First-principles data

## 4H-SiC in P63mc, Mo on Si's site, 4H polytype, quasi-cubic (k) Si site, charge +1, 1 unpaired electron
HSE results
remark: rough, as its electronic state depends on the k-points; the force constants are rough
bond-stretching force constant k between Mo and its nearest C neighbor: 14.8 eV/Å²
k_stretch(Mo–C) for the 2nd–3rd closest C atoms to Mo: 13.9 eV/Å²
Mo–C stretching force constant for the 4th nearest C atom: 12.4 eV/Å²